| Crystal | Symmetry | Theory | Result |
|---|---|---|---|
| Au6 Ca1 In1 | #200 | DFT (r2SCAN) | interband ε2 at 3 eV 10; interband ε2 at 5 eV 5.1 |
| Al1 Br4 Hg2 Tl1 | #1 | r²SCAN+rVV10 shifted to the HSE06 gap | refractive index in the long-wavelength limit 2.24; electronic dielectric constant 5.00; refractive index at 589 nm 2.43; birefringence Δn at long wavelengths 0.179; birefringence at 589 nm 0.314; photon energy hν at the 1 per micron onset of direct absorption 2.73 eV |
| Ca2 Mn1 O6 Pt1 | #12 | r²SCAN+U | spacing between the uppermost valence band and the next one of like spin 0.03 eV |
| Fe1 O6 V2 | #15 | r²SCAN+U | electron effective mass at 20° from the c axis 4.0 m₀; effective electron mass at 20° to the a* axis 14 m₀; b-axis electron effective mass 30 m₀ |